Simulation summary

tetragonal rutile SnO2; LDA; formation energy -2.0 eV per atom [experimental value: formation enthalpy = -580.8 kJ/mol (298 K, combustion calorimetry)]
MnCo3 (space group P4/mmm); PBE; formation energy 0.1 eV per atom
GdGaAl2O6 (space group Cm); PBEsol; formation energy -2.8 eV per atom
InGa2P3 (indium gallium phosphide) (space group Cc, monoclinic); LDA; formation energy -0.3 eV per atom